Computed values

tetragonal SrTiO3 in I4/mcm, Mo on Ti's site, charge +2, atom: O with 1 Mo at 1.90 Å, 1 Ti at 2.08 Å and 4 Sr at 2.71 to 2.92 Å, 1.9 Å from the defect by r2SCAN ΔSCF (remark: such values missed their lab check) -> O 1s XPS chemical shift vs. the equivalent site in the defect-free crystal 0.53 eV, ΔE_B(O 1s) relative to the perfect-crystal O site average 0.53 eV, initial-state term of ΔE_B(O 1s) (defective minus perfect crystal, same site) 0.68 eV, final-state relaxation contribution to the O 1s BE shift from the perfect-lattice value at the same site -0.15 eV
OH-terminated α-cristobalite SiO2(101) bearing 4.9 single Si–OH groups per square nanometer, O atom (in C3H9O4Si; bonded to 2 O) of the adsorbed product of the step O-SiMe2(OMe)* + O3 → O-SiMe(OMe)(OOOMe)* (earlier: SiMe2(OMe)2 binds at O-H and loses OMe as MeOH), surface coverage 0.61 nm⁻² by r2SCAN ΔSCF on r2SCAN+rVV10 geometries (remark: not checked against measurements; the product may have lower forms; less sure, as electrons probably drifted into a level that the hole pulls down) -> O 1s chemical shift relative to O with 2 O neighbors in gas-phase O3 -6.41 eV, final-state (screening) contribution to the O 1s core-level binding-energy shift relative to O bonded to 2 O in gaseous O3 -2.20 eV
a-HfO2-coated a-InGaZnO4, O atom (bonded to 3 Hf at 2.10 to 2.13 Å; 4.4 Å from the defect's centre; 4.4 Å into the amorphous HfO2 from the interface) at interstitial O (charge -2; 5.8 Å into the amorphous HfO2 from the interface) in a stack by PBEsol ΔSCF on HSE06 geometries (remark: atoms' shifts narrowly missed their lab check; one small model of the interface; includes a wider rearrangement of the stack; atoms move off their sites) -> defect-induced shift in the O 1s binding energy of the same atom 0.44 eV, O 1s ΔBE, initial-state part (with defect minus without, same atom) 0.36 eV, final-state relaxation contribution to the O 1s BE shift vs. the same atom with no defect 0.08 eV
Si(100)(2×1) with 0.5 ML NH2 and 0.5 ML H paired on each dimer, with NH2 confined to one side of the row, O atom (in O2Ru; bonded to Ru, and to 2 Si of the surface) of reacted RuO4 (split into ORu (on Si) and 3 × O (on Si)), surface coverage 0.85 nm⁻² by HSE06 ΔSCF on r2SCAN+rVV10 geometries (remark: not checked against measurements; other products may be lower) -> O 1s binding energy shift relative to O bonded to Ru in gas-phase RuO4 -3.72 eV
Al2O3/GaN(0001) stack, O atom (bonded to 3 Al at 1.75 to 1.92 Å; 2.6 Å from the defect's centre; 2.8 Å into the amorphous Al2O3 from the interface at the Ga face (0001) of GaN) at an O vacancy with added 2 F (charge 0; 0.7 Å into the amorphous Al2O3 from the interface at the Ga face (0001) of GaN) in a stack by HSE06 ΔSCF (remark: atoms' shifts narrowly missed their lab check; one small model of the interface; the glass has partly ordered) -> O 1s chemical shift from the average binding energy in the bulk-like region of the amorphous Al2O3 in the absence of the defect -0.02 eV
amorphous InGaZnO_x (In/Ga/Zn molar ratio 2/1/1), O atom (neighbours Ga at 1.90 Å (which has 3 O), Zn at 1.91 Å (4 O), In at 2.12 Å (5 O); 2.48 Å from the defect) at an O vacancy holding one H (charge -1; as H on metal; the missing O was bonded to 1 In, 1 Ga and 1 Zn; nearest metals Ga at 1.5 Å, In at 1.8 Å, Zn at 2.1 Å, In at 3.6 Å and In at 3.6 Å) by HSE06 ΔSCF on r2SCAN geometries (remark: not checked against measurements; a learned potential made the glass; it may ionize in a larger cell; metals trap two of the electrons, and in HSE06 such forms are almost never as stable as charge +1; without the cell's charged background, about 0.2 eV higher per unit of positive charge) -> O 1s BE shift vs. mean O BE of the defect-free film -0.73 eV
pristine TiN (100) facet, O atom (bonded to C, and to Ti of the surface; one of 2 alike) of intact adsorbed RuCpEt(CO)2, surface coverage 0.86 nm⁻² by PBEsol ΔSCF on r2SCAN+rVV10 geometries (remark: not checked against measurements) -> core-level O 1s binding-energy shift (relative to O bonded to C in gaseous RuCpEt(CO)2, after adding the adsorbate-free surface's work function) -3.76 eV
W(110)/m-HfO2(010)/W(110) stack with 5.6 extra O atoms per nm², O atom (bonded to 2 Hf at 1.95 to 1.99 Å and 1 W at 2.15 Å; 2.0 Å from the defect's centre; 2.2 Å into the monoclinic HfO2(010) from the electrode's outer plane) at an O vacancy (3.9 Å into the monoclinic HfO2(010) from the electrode's outer plane) in a stack by PBEsol ΔSCF on r2SCAN geometries (remark: atoms' shifts narrowly missed their lab check; one small model of the interface; includes a wider rearrangement of the stack; the shift's zero is unsure by a few tenths of an eV) -> O 1s core-level shift relative to the mean binding energy 3 to 5.5 Å from the metal in defect-free monoclinic HfO2(010) -0.20 eV, O 1s ΔBE, initial-state part (ref. mean line 3–5.5 Å from the metal in defect-free m-HfO2(010)) 0.18 eV, final-state (screening) component of the O 1s binding-energy shift with respect to the mean peak position 3–5.5 Å from the metal in monoclinic HfO2(010) without the defect -0.38 eV
amorphous InGaZnO_x (In/Ga/Zn molar ratio 1/1/4), O atom (neighbours Ga at 1.86 Å (which has 3 O), Zn at 1.94 Å (4 O), In at 2.05 Å (6 O); 3.19 Å from the defect) at an O vacancy holding one H (charge -1; as H on metal; the missing O was bonded to 1 Ga and 2 Zn; nearest metals Zn at 1.4 Å, Ga at 1.8 Å, Zn at 2.0 Å, Zn at 3.4 Å and In at 3.6 Å) by LAK ΔSCF on r2SCAN geometries (remark: not checked against measurements; a learned potential made the glass; it may ionize in a larger cell; metals trap two of the electrons, and in HSE06 such forms are almost never as stable as charge +1; without the cell's charged background, about 0.2 eV higher per unit of positive charge) -> O 1s BE shift vs. mean O BE of the defect-free film -0.84 eV
baddeleyite-type HfO2, Sr_Hf-F_i, charge -3, atom: O with 3 Hf at 1.97 to 2.85 Å, 1 O at 2.39 Å, 1 F at 2.41 Å and 1 Sr at 2.41 Å, 2.4 Å from the defect by HSE06 ΔSCF on r2SCAN geometries (remark: such values missed their lab check) -> O 1s XPS chemical shift vs. the equivalent site in the defect-free crystal -1.53 eV, ΔE_B(O 1s) relative to the perfect-crystal O site average -1.79 eV
amorphous InGaZnO_x (In/Ga/Zn molar ratio 1/2/1), O atom (of those within 4 Å) whose 1s level changes most at an O vacancy (charge +2) by HSE06 ΔSCF on r2SCAN geometries (remark: not checked against measurements; a learned potential made the glass; without the cell's charged background, about 0.2 eV higher per unit of positive charge; some sites aren't minima in HSE06; some sites include a lasting rearrangement of the glass) -> average O 1s chemical shift from the mean oxygen binding energy in the defect-free film (34 sites) 0.49 eV, O 1s binding energy minus its mean over O atoms in the defect-free film, lowest of 34 sites -0.51 eV, maximum ΔE_B(O 1s) over 34 sites, referenced to the mean for O in the defect-free film 1.49 eV, relative O 1s binding energy (O mean in the defect-free film set to zero), mean across the 6 sites with 2 Ga + 1 Zn coordination 0.59 eV, relative O 1s binding energy (O mean in the defect-free film set to zero), mean across the 3 sites with 2 Ga + 2 Zn coordination 0.77 eV, site-averaged O 1s CLS in 3-fold gallium coordination (3 sites, site BE minus mean O BE in the defect-free film) 0.86 eV
a-HfO2-coated a-InGa3Zn2O8, O atom (bonded to 1 H at 0.97 Å and 2 Hf at 2.15 to 2.18 Å; bonded to the added H; 0.1 Å into the amorphous InGa3Zn2O8 from the interface) at an O vacancy with added 2 H (charge +4; 1.0 Å into the amorphous HfO2 from the interface) in a stack by PBEsol ΔSCF on HSE06 geometries (remark: atoms' shifts narrowly missed their lab check; one small model of the interface; includes a wider rearrangement of the stack; the passivant doesn't stay bonded at the defect) -> defect-induced shift in the O 1s binding energy of the same atom 2.32 eV, O 1s ΔBE, initial-state part (with defect minus without, same atom) 1.54 eV, final-state relaxation contribution to the O 1s BE shift vs. the same atom with no defect 0.78 eV
amorphous In-Zn-O with In:Zn = 1:1, O atom (of a hydroxyl; neighbours Zn at 1.90 Å (which has 4 O), Zn at 2.03 Å (4 O), In at 2.35 Å (5 O); H at 1.002 Å; 1.0 Å from the defect) at interstitial H (charge +1; as a hydroxyl; nearest metals Zn at 2.5 Å, Zn at 2.5 Å, In at 2.7 Å, In at 3.0 Å and In at 3.0 Å) by HSE06 ΔSCF on r2SCAN geometries (remark: a learned potential made the glass; without the cell's charged background, about 0.2 eV higher per unit of positive charge) -> O 1s BE shift vs. mean O BE of the defect-free film 1.84 eV
hexagonal La2O3, Hf_La-v_O, charge +1, on the O site with 6 La at 2.73 Å, atom: O with 1 Hf at 2.04 Å and 3 La at 2.43 to 2.48 Å, 2.0 Å from the defect by HSE06 ΔSCF on r2SCAN geometries (remark: such values missed their lab check) -> O 1s XPS chemical shift vs. the equivalent site in the defect-free crystal 0.46 eV, ΔE_B(O 1s) relative to the perfect-crystal O site average 0.59 eV
amorphous InGaZnO_x (In/Ga/Zn molar ratio 1/3/2), hydroxyl's O at interstitial H (charge +1) by HSE06 ΔSCF on r2SCAN geometries (remark: a learned potential made the glass; without the cell's charged background, about 0.2 eV higher per unit of positive charge; some sites include a lasting rearrangement of the glass) -> average O 1s chemical shift from the mean oxygen binding energy in the defect-free film (35 sites) 1.45 eV, O 1s binding energy minus its mean over O atoms in the defect-free film, lowest of 35 sites 0.53 eV, maximum ΔE_B(O 1s) over 35 sites, referenced to the mean for O in the defect-free film 2.35 eV, site-averaged O 1s CLS in 2-fold gallium coordination (3 sites, site BE minus mean O BE in the defect-free film) 1.87 eV, relative O 1s binding energy (O mean in the defect-free film set to zero), mean across the 5 sites with 1 Ga + 1 Zn coordination 1.40 eV, relative O 1s binding energy (O mean in the defect-free film set to zero), mean across the 3 sites with 1 Ga + 2 Zn coordination 1.84 eV
α-OSn in P4/nmm, K_Sn-Y_Sn, charge 0, atom: O with 2 Sn at 2.14 to 2.15 Å, 1 Y at 2.15 Å and 1 K at 2.65 Å, 2.1 Å from the defect by r2SCAN ΔSCF (remark: such values missed their lab check) -> O 1s binding energy shift with respect to the pristine bulk -0.37 eV, initial-state component of the oxygen 1s XPS chemical shift, referenced to the defect-free host -0.68 eV, final-state term of the O 1s CLS (referenced to the defect-free bulk) 0.31 eV
amorphous In-Ga-O with In:Ga = 1:1, O atom (neighbours Ga at 1.97 Å (which has 6 O), In at 2.14 Å (6 O), In at 2.23 Å (6 O), In at 2.47 Å (5 O); 3.54 Å from the defect) at an O vacancy holding one H (charge -1; as H on metal; the missing O was bonded to 3 In and 1 Ga; nearest metals Ga at 1.7 Å, In at 2.0 Å, In at 2.4 Å, In at 2.7 Å and In at 2.9 Å) by r2SCAN ΔSCF (remark: not checked against measurements; a learned potential made the glass; the structure isn't a minimum in HSE06; it may ionize in a larger cell; metals trap two of the electrons, and in HSE06 such forms are almost never as stable as charge +1; without the cell's charged background, about 0.2 eV higher per unit of positive charge) -> O 1s BE shift vs. mean O BE of the defect-free film -0.93 eV
amorphous In-Ga-Zn oxide (In:Ga:Zn = 1:3:6), O atom (of those within 4 Å) whose 1s level changes most at an O vacancy holding one H (charge -1; with two electrons trapped on metals) by r2SCAN ΔSCF (remark: not checked against measurements; a learned potential made the glass; without the cell's charged background, about 0.2 eV higher per unit of positive charge; some sites may ionize in a larger cell; some sites aren't minima in HSE06; some sites include a lasting rearrangement of the glass; most sites are probably less stable than at charge +1) -> average O 1s binding energy shift of the 3 O atoms coordinated by 1 In, 1 Ga and 2 Zn, with respect to the O average in the defect-free film -0.56 eV, site-averaged O 1s CLS in 4-fold zinc coordination (5 sites, site BE minus mean O BE in the defect-free film) -0.58 eV
(-111)-oriented monoclinic ZrO2 after surface hydroxylation (4.5 × 10¹⁴ OH/cm² in bridging sites), O atom (in C12H10Co2O6; bonded to C; one of 5 alike) of reacted dicobalt hexacarbonyl tert-butylacetylene (rearranged), surface coverage 0.75 nm⁻² by HSE06 ΔSCF on r2SCAN+rVV10 geometries (remark: not checked against measurements; other products may be lower; less sure, as electrons probably drifted into a level that the hole pulls down) -> core-level O 1s binding-energy shift (relative to O bonded to C in gaseous CCTBA) -0.70 eV
amorphous Ga-Zn-O with Ga:Zn = 2:1, O atom (neighbours Zn at 1.87 Å (which has 4 O), Ga at 1.88 Å (5 O), Zn at 1.95 Å (4 O)), quenched structure 8, no defects by LAK ΔSCF on r2SCAN geometries (remark: not checked against measurements; a learned potential made the glass) -> O 1s BE shift vs. mean O BE of the defect-free film -0.76 eV
amorphous InGaZnO_x (In/Ga/Zn molar ratio 2/1/3), O atom (neighbours Zn at 1.93 Å (which has 4 O), Zn at 2.01 Å (3 O), Ga at 2.02 Å (4 O), Zn at 2.02 Å (4 O); 2.64 Å from the defect) at an O vacancy (charge 0; the missing O was bonded to 2 In, 1 Ga and 1 Zn; nearest metals In at 1.7 Å, Zn at 1.9 Å, Ga at 2.1 Å, In at 2.7 Å and Zn at 3.7 Å) by HSE06 ΔSCF on r2SCAN geometries (remark: not checked against measurements; a learned potential made the glass) -> O 1s BE shift vs. mean O BE of the defect-free film -0.02 eV
single-layer WSe2 with an amorphous HfO2 overlayer, O atom (bonded to 3 Hf at 2.00 to 2.20 Å; 1.1 Å from the defect's centre; 3.4 Å into the amorphous HfO2 from the interface) at an O vacancy (charge +2; 4.2 Å into the amorphous HfO2 from the interface) in a stack by PBEsol ΔSCF on HSE06+D3(BJ) geometries (remark: atoms' shifts narrowly missed their lab check; one small model of the interface; atoms move off their sites) -> O 1s chemical shift from the average binding energy in the bulk-like region of the amorphous HfO2 in the absence of the defect 0.25 eV, O 1s core-level shift in the initial-state approximation, relative to the average for atoms inside the amorphous HfO2 in the absence of the defect 0.26 eV, core-hole relaxation contribution to the O 1s chemical shift vs. the defect-free a-HfO2 interior average -0.01 eV
amorphous InGaZnO4 with an amorphous SiO2 overlayer (model #2), O atom (bonded to 2 Si at 1.61 to 1.65 Å with an angle of 142°; 2.7 Å from the defect's centre; 1.0 Å into the amorphous SiO2 from the interface) at an O vacancy with added N (charge 0; spin moment 1 μB; 1.8 Å into the amorphous SiO2 from the interface) in a stack by HSE06 ΔSCF (remark: atoms' shifts narrowly missed their lab check; one small model of the interface; the mean of any spin-split line) -> defect-induced shift in the O 1s binding energy of the same atom -0.01 eV
Si0.75Ge0.25(001)/SiO2 heterostructure with the Si0.75Ge0.25 epitaxially strained to Si, O atom (bonded to 2 Si at 1.62 to 1.66 Å with an angle of 129°; 5.2 Å from the defect's centre; 0.8 Å into the amorphous SiO2 from the interface) at interstitial H (charge 0; spin moment 1 μB; 0.9 Å into the amorphous SiO2 from the interface) in a stack by HSE06 ΔSCF (remark: atoms' shifts narrowly missed their lab check; one small model of the interface; the alloy is an ordered stand-in; the mean of any spin-split line) -> defect-induced shift in the O 1s binding energy of the same atom -0.05 eV